Co<sub>3</sub>NiY<sub>2</sub> (space group R-3m)
functional: r2SCAN
volume: 16 Å3/atom